RuK3O3 in Cmcm by DFT (r2SCAN) -> hull distance 6 meV per atom, cohesive energy per atom 3.84 eV atom⁻¹, density 3.20 g/cm3
Ag6ZrF12 in R-3 by DFT (r2SCAN) -> shear modulus G 9.7 GPa, E-modulus 27.6 GPa, Poisson coefficient 0.42, density 5.51 g/cm3, bulk modulus 59.0 GPa, universal elastic anisotropy (A_U) 0.27